Calculated properties

vdW-DF2 gives tricarbonyl(1,3-cyclohexadiene)ruthenium adsorbed on Mo(110), with half a layer of O in threefold hollows (2×1) (coverage 0.89 per nm², intact) (remark: not checked against measurements; a bond of the surface opens) a binding energy to the surface (negative if bound) of -0.60 eV.
LAK on r²SCAN geometries gives Ge-substituted Zn2SnO4 (P4122) (3.12% Zn-site substitution, [Ge] = 7.7×10²⁰ cm⁻³) (periodic array of neutral dopants, site beside 6 O, at the undoped r2SCAN lattice, site symmetry 2, no spin-orbit coupling) (remark: not checked against measurements) a calculated band gap Eg of the undoped host of 2.267 eV.
r²SCAN+rVV10//rev-vdW-DF2 predicts that the reaction NH* → H* + N* on Al/Co-terminated CoAl(110) precovered with 6.6 Al(CH3) per nm² (0.91 nm² cell) (remark: the same calculation in rev-vdW-DF2 missed its lab check on clean surfaces' barriers; an adsorbed state may be short-lived; the barrier may be too high, as the path starts above the reactants' lowest state; the layer rearranges into a higher form than its reference, and a lower one may exist; the slab's lower magnetic state isn't used) has an activation barrier relative to the adsorbed reactant of 1.87 eV.
rev-vdW-DF2 gives *MoI4 + *SiCl3 → *MoI3 + *SiCl3I on Si-terminated Mo5Si3(110) (remark: this method missed its lab check; only an estimate, as no saddle converged) a reaction barrier referenced to the separately adsorbed reactants of 2.64 eV.
DFT (r2SCAN) predicts that an O atom (bonded to 1 In and 2 Ga; to 1 In, 2 Ga and 1 Zn without the defect; 3.23 Å from the defect) at interstitial H (charge -1; as H on metal; nearest metals In at 1.8 Å, In at 2.3 Å, Ga at 2.4 Å, Ga at 2.7 Å and Ga at 3.1 Å) in amorphous indium gallium zinc oxide with an atomic ratio of In:Ga:Zn = 1:3:2 (remark: not checked against measurements; a learned potential made the glass; usually not the lowest form at this charge; includes a lasting rearrangement of the glass; without the cell's charged background, about 0.2 eV higher per unit of positive charge; with the core hole its sign may differ) has an O 1s BE shift (initial state only) vs. mean O BE of the defect-free film of -0.06 eV and an O 1s binding energy shift without final-state effects, relative to the same atom in the absence of the defect of -0.35 eV.
r²SCAN+rVV10//rev-vdW-DF2 gives the reaction Ir(hfac)(CO)2* + O* → Ir(CF3C(O)CC(CF3)O)(CO)2* + OH* on Ir(100) (hfac: hexafluoroacetylacetonate) (remark: the same calculation in rev-vdW-DF2 missed its lab check) a reaction barrier referenced to the separately adsorbed reactants of 1.14 eV.
DFT (r2SCAN) gives cleavage on the (110) plane of ScN (Fm-3m) (remark: this method missed its lab check; leaves out plastic flow and lattice trapping) a mode I critical stress intensity factor from the Griffith criterion, minimized over crack-front directions of 1.31 MPa m^0.5 and a Griffith K_Ic for the toughest crack-front direction of 1.34 MPa m^0.5.
r²SCAN with half a core hole predicts that an O atom (neighbours Ga at 1.84 Å (which has 4 O), Ga at 1.86 Å (4 O), Zn at 2.13 Å (4 O), In at 2.62 Å (6 O)) in amorphous indium gallium zinc oxide with an atomic ratio of In:Ga:Zn = 3:2:1 (defect-free, quenched sample 3, 1 eV broadening, energy scale calibrated to ZnO's measured peak) (remark: not checked against measurements; a learned potential made the glass) has a peak absorption cross section at the oxygen K edge (1st peak out of 3) of 1.30 Mb, a cross section at the 2nd of 3 maxima in the O K-edge NEXAFS of 1.16 Mb and a maximum cross-section of the 3rd of 3 peaks in the O K-edge absorption spectrum of 0.53 Mb.
r²SCAN + T-matrix and Boltzmann transport predicts that a Sn-for-Se substitution (Sn_Se) in SeZn (neutral, 2 unpaired electrons) (remark: this method missed its lab check; leaves out scattering by the defect's spin or reorientation; rough, as its electronic state depends on the k-points; rough, as a distortion around the defect is nearly unstable) has a defect concentration giving ΔκL/κL,0 = −10% at 300 K of 2.8e+18 cm⁻³ and a defect concentration giving ΔκL/κL,0 = −50% at 300 K of 6.9e+19 cm⁻³.
DFT (r2SCAN) predicts that an O atom (bonded to 3 In and 1 Zn; 3.87 Å from the defect) at an O vacancy with one H 2.7 Å away (charge -1; as H on metal; the missing O was bonded to 4 In; the metals nearest to the vacant site are In at 1.9 Å, In at 2.3 Å, In at 2.6 Å, In at 2.7 Å and In at 2.8 Å) in amorphous indium gallium zinc oxide with an atomic ratio of In:Ga:Zn = 3:1:1 (remark: such values missed their lab check; a learned potential made the glass; it may ionize in a larger cell; metals trap two of the electrons, and in HSE06 such forms are almost never as stable as charge +1) has a ¹⁷O quadrupole coupling constant (C_Q) of 3.85 MHz and a quadrupolar asymmetry parameter ηQ of 0.41.
DFT (r2SCAN) predicts that diffusion of the pair of substitutional Cl and a vacancy on Si sites along the Σ5 (310)[001] symmetric tilt grain boundary in fluorite NiSi2 (remark: not checked against measurements) has an energy of the defect at the boundary minus that of the same defect in bulk NiSi2 of -0.77 eV.
LAK on r²SCAN geometries predicts that an In atom (bonded to 5 O; to 6 O without the defect; 2.58 Å from the defect) at an O vacancy (charge 0; the missing O was bonded to 1 In and 3 Zn; nearest metals Zn at 1.6 Å, Zn at 2.1 Å, Zn at 2.3 Å, In at 2.6 Å and Zn at 3.3 Å) in amorphous indium-zinc oxide (1:5 In:Zn) (remark: such values missed their lab check, which had only other elements; a learned potential made the glass) has a ¹¹⁵In NQCC (C_Q) of 250 MHz.
hybrid DFT (HSE06) predicts that N_O with added H near the a-HfO2/a-In3GaZn2O8 interface (0.5 Å into the amorphous In3GaZn2O8 from interface 1) (remark: one site in one model; the passivant doesn't stay bonded at the defect; this method missed its lab check) has an isotropic 14N hyperfine parameter at the most spin-polarized atom in charge state +1 of 26.9 MHz.
LC-ωPBE-D3(BJ)/SMD//B3LYP-D4 gives Si–Ge bond scission in SiH(GeH3)(OH)-GeH3, a molecular model of SiGe, via acidic hydrolysis with H3O⁺ in water (3 further explicit waters, etchant at 1 mol/L, direct path with no adduct) (remark: this method missed its lab check; the change with temperature is unreliable; probably too high, as the hydronium must stay beside the bond; ωB97M-V's barriers for Ge and SiGe are far above those from measured etch rates) a log10(k_Eyring/s⁻¹) per bond at 80 °C with 1 mol/L etchant of -11.4 and a log10(k_Eyring/s⁻¹) per bond at 160 °C with 1 mol/L etchant of -8.9.
r²SCAN on r²SCAN+rVV10 geometries predicts that a C atom (bonded to 2 H and 2 F) of intact adsorbed CH2F2 on hydroxylated monoclinic HfO2(-111), with 2.3 terminal OH and 2.3 bridging OH per nm² (coverage 0.76 per nm²) (remark: less sure, as electrons probably drifted into a level that the hole pulls down) has a net Bader charge of the core-ionized carbon atom, core-hole charge included of 0.21 e and a change in adsorbate Bader electron population from the ground state to the core-hole state (overestimates electron transfer) of 0.15.
LAK on r²SCAN geometries gives MgZnO2 (Pmc2₁) with 3.12% In on the Mg site, 6.6×10²⁰ In atoms/cm³ (ordered alloy, periodic array of neutral dopants, at the undoped r2SCAN lattice, no spin-orbit coupling) (remark: not checked against measurements) an εF − εc for rigid undoped-host bands at matched electron concentration of 0.740 eV and a Fermi-level density of states N(EF) for the same number of electrons in rigid host bands of 1.6e+21 per eV per cm³.
LAK with a full core hole on r²SCAN geometries gives an O atom (neighbours Ga at 1.91 Å (which has 5 O), Zn at 1.96 Å (4 O), Zn at 1.97 Å (4 O), Zn at 2.29 Å (4 O)) in amorphous gallium-zinc oxide (1:1 Ga:Zn) (defect-free, quenched sample 3, 1 eV broadening, energy scale calibrated to ZnO's measured peak) (remark: not checked against measurements; a learned potential made the glass) an O K-edge peak absorption cross section (single peak) of 1.29 Mb.
DFT (r2SCAN) gives As-doped AlN (P63mc, 2.78% of N sites substituted, 1.3×10²¹ cm⁻³) (periodic array of neutral dopants, at the undoped r2SCAN lattice, no spin-orbit coupling) (remark: not checked against measurements; the valence band edge is ill-defined) a calculated average energy of the dopant-induced band in the gap above Ev of 0.80 eV, a calculated in-gap impurity band minimum (energy above the VBM) of 0.47 eV, a calculated E_max(in-gap impurity band) − Ev of 1.08 eV, an in-gap impurity band filling of 100 %, a projection of the in-gap impurity band onto the As atom of 37 % and an in-gap IB weight on the NN atoms of As of 14 %.
ωB97M-V/SMD//B3LYP-D4 gives the third transition state in the aqueous cleavage of the Ge-Ge bond of Ge(OGeH3)2(GeH3)-GeH3 (a cluster model of germanium under its native oxide) by HF2⁻ (3 further explicit waters, etchant at 1 mol/L, direct path with no adduct; at this point: H transfer) a net atomic charge of the germanium centre from intrinsic atomic orbitals of 1.39 e and an IAO charge on the leaving Ge of -0.20 e.
hybrid DFT (HSE06) gives interstitial O in the near-interface region of the Al2O3/Al0.25Ga0.75N(0001) system (0.9 Å into the amorphous Al2O3 from interface 1, the Ga face, (0001), of Al0.25Ga0.75N against Al2O3, bonded to 3 Al at charge +1, bonded to 3 Al at charge -2) (remark: one site in one model; the defect moves or rebonds away from this site; its depth differs with its charge; this method missed its lab check) an isotropic 14N hyperfine parameter at the most spin-polarized atom in charge state +1 of 36.2 MHz.
HSE06 on r²SCAN geometries predicts that an H atom (neighbours In at 1.78 Å (which has 4 O); nearest O at 2.45 and 2.47 Å) at an O vacancy with one H 2.7 Å away (charge 0; as H on metal; the missing O was bonded to 2 In and 2 Zn; the metals nearest to the vacant site are In at 2.0 Å, Zn at 2.0 Å, In at 2.2 Å, Zn at 2.7 Å and Ga at 3.6 Å) in amorphous indium gallium zinc oxide with an atomic ratio of In:Ga:Zn = 5:1:6 (remark: a learned potential made the glass; this form is never the stable one in HSE06) has a s contribution to the local spin moment in the PAW sphere of 0.016 electrons.
binary-encounter-Bethe (BEB) theory on G0W0 levels//ωB97X-D3(BJ) predicts that gaseous TaF4(OtBu) (name: (tert-butoxo)tetrafluorotantalum) (remark: not checked against measurements) has a total electron ionization cross section at 200 eV of 17.6 Å², a total electron ionization cross section at 500 eV of 11.1 Å² and a total electron ionization cross section at 1000 eV of 6.89 Å².
DFT (r2SCAN) gives the polar Pca2₁ phase of Hf0.5Zr0.5O2 with 3.12 cat.% Zn and compensating vacancies on 1.56% of O sites ((001) film at -2% biaxial strain, one quasi-random Zr16Hf15ZnO63 cell, uniform polarization reversal with oxygen crossing the cation planes, through Pbcm) (remark: the same calculation in r2SCAN+rVV10 missed its lab check; real films switch at far lower fields) an intrinsic switching field from the maximum slope of the energy path, forward of 17.7 MV/cm and a backward intrinsic coercive field (maximum-slope estimate from the switching path) of 18.2 MV/cm.
r²SCAN+rVV10 predicts that a C atom (in C6H19N3OTa; bonded to 3 H and N; one of 6 alike) of the adsorbed product of the step O-Ta(NMe2)4* + H2O → O-Ta(NMe2)3(OH)* + HNMe2 (earlier: Ta(NMe2)5 binds at O-H and loses NMe2 as HNMe2) on amorphous InGaZnO4 with 6.9 OH per nm² (coverage 0.86 per nm²) (remark: one small patch, and a learned potential made the glass; the surface is metastable, as it has a lower form; the product may have lower forms) has a d_min(C–H) of 1.09 Å, a longest C–H bond length of 1.10 Å, a C–N bond length of 1.48 Å and a height z (z = 0 at the top heavy atom of the adsorbate-free surface) of 0.8 Å.
CCSD(T)//ωB97X-D3(BJ) gives gaseous SiCl2(py) (name: dichloro(pyridine)silicon) (remark: not checked against measurements) an IE_v of 8.09 eV, an adiabatic ionisation potential (AIP) of 7.19 eV, a VEA of 0.70 eV, an adiabatic electron affinity of 1.23 eV and an anion vertical detachment energy of 1.53 eV.
DFT (r2SCAN) predicts that an O atom (bonded to 1 In and 3 Zn; to 1 In and 2 Zn without the defect; 3.52 Å from the defect) at an O vacancy (charge +2; the missing O was bonded to 2 In and 2 Zn; nearest metals In at 2.4 Å, In at 2.4 Å, Zn at 2.5 Å, Zn at 2.5 Å and Zn at 2.8 Å) in amorphous In-Zn oxide (In:Zn = 1:2) (remark: not checked against measurements; a learned potential made the glass; includes a lasting rearrangement of the glass; without the cell's charged background, about 0.2 eV higher per unit of positive charge; with the core hole its sign may differ) has an O 1s BE shift (initial state only) vs. mean O BE of the defect-free film of -0.24 eV and an O 1s binding energy shift without final-state effects, relative to the same atom in the absence of the defect of 0.09 eV.
RPBE//rev-vdW-DF2 predicts that the reaction Si3H8* → SiH3SiHSiH3* + H* on Si-terminated MnP-type RhSi(011) (axes b < a < c) precovered with 4.4 PF3 per nm² (1.58 nm² cell) (remark: an adsorbed state may be short-lived) has a transition-state energy relative to the separately adsorbed products of 0.23 eV.
ωB97M-V/SMD//B3LYP-D4 gives the rupture of the Si–N bond of Si(NH2)F2-N(SiH3)2 (a molecular model of silicon nitride) by the OH⁻ anion together with the N(CH3)4⁺ cation in water (3 further explicit waters, etchant at 1 mol/L, its parts already together, associative path) (remark: this method missed its lab check) a relative electronic energy of intermediate 3 (adduct, separated reactants as zero) of -94.4 kJ mol⁻¹, an electronic energy of TS4 (Si–N bond cleavage) relative to the separated reactants of -84.7 kJ mol⁻¹ and a ΔE_elec of the product complex vs. separated reactants of -157.3 kJ mol⁻¹.
optB86b-vdW on r²SCAN geometries predicts that La on Ni's site in Ni2Al3 (P-3m1) (rich limits set by the pure elements or spontaneous vacancies, ignoring other compounds) (remark: not checked against measurements) has a solution energy of La under Ni-rich conditions, relative to bulk La of 2.96 eV and a solution energy of La under Al-rich conditions, relative to bulk La of 1.42 eV.
r²SCAN+rVV10 predicts that a 6-atom Ta cluster on monolayer MoTe2 (lowest flat-lying form) (remark: the program warned about an electronic state; the flat form isn't level) has a minimum intra-cluster Ta-Ta bond length of 2.48 Å, a d_min(Te_surf) of 2.70 Å, a Q_Bader of the cluster of 1.69 e, a cluster net spin magnetic moment from Hirshfeld analysis of 1.6 μ_B and a cluster adhesion energy referenced to the unrelaxed gas-phase cluster in its supported shape (positive means bound) of 6.66 eV.
PBEsol ΔSCF on r²SCAN+rVV10 geometries gives an S atom (in SH; bonded to H, and to 3 La of the surface) of reacted H2S (split into SH (on La) and H (on O)) on clean hexagonal La2O3(0001) (coverage 0.83 per nm²) (remark: its lab check passed, but had no case like this; other products may be lower; a little less sure, as it converged slowly) a BE(S 2p3/2) relative to E_vac of the surface prior to adsorption (single-line experimental calibration) of 166.13 eV.
transition-state theory on HSE06-D3(BJ) on r²SCAN+rVV10 geometries gives a lone H atom on free-standing graphene with a 90°-rotated C-C bond (Stone-Wales defect) (remark: not checked against measurements; bonds of the sheet break open; the atom probably desorbs more easily than it passes; rough, by a factor of ten or more; no tunnelling) a log10 of the rate constant in s⁻¹ for crossing the barrier through the sheet from the landing site at 25 °C of -37.6 and a log10 of the rate constant in s⁻¹ for crossing the barrier through the sheet from the landing site at 400 °C of -9.2.